Simulation summary

NaLiAl$_2$S$_4$ (11-20) surface (No. 156), film thickness 9.6 Å
functional: PBE
surface energy: 0.04 J/m²